When P3121 Te(10-10) on P42/mnm SnO2(101) is calculated with r2SCAN+rVV10 with HSE06 band edges, the valence offset (film less substrate) is 2.81 eV and the conduction offset (film less substrate) is 0.372 eV.
When the junction between KTaO3 and LaScO3, pseudomorphic on PbSnO3(001) is calculated with a dielectric-dependent hybrid + spin-orbit coupling (remark: this method failed a lab check: barrier for electrons), the electron barrier from the first layer into the second is 2.46 eV.
When Fm-3m AcH2(110) on I-42d CuAlSe2(101) is calculated with r2SCAN+rVV10, the shortest distance across is 1.59 Å and the interface dipole is -2.37 eV.
When CoSn(0001) (P6/mmm) on a Cu(111) (Fm-3m) substrate is calculated with r2SCAN+rVV10, the work of separation is 3.25 J/m², the shortest distance across is 2.33 Å and the contact potential is -0.188 eV.
When Cmc21 Bi2SiO5(100) on P21/m HfS3(001) is calculated with r2SCAN+rVV10 with HSE06 band edges, the valence offset (film less substrate) is -1.08 eV and the conduction offset (film less substrate) is 0.723 eV.
We ran r2SCAN+rVV10 on Pm-3m LaZn(110) on Pca21 CoAsS(010) (remark: this method failed a lab check: work of separation) and found that its work of separation is 2.10 J/m².
We ran r2SCAN on Ge2MnNi3 [P6_3/mmc] and found that its volume is 12.4 Å³/atom.
When Au(111) (Fm-3m) on a Th3P4(110) (I-43d) substrate, lattice match 2 is calculated with r2SCAN+rVV10, the shortest distance across is 2.36 Å and the interface dipole is 1.08 eV.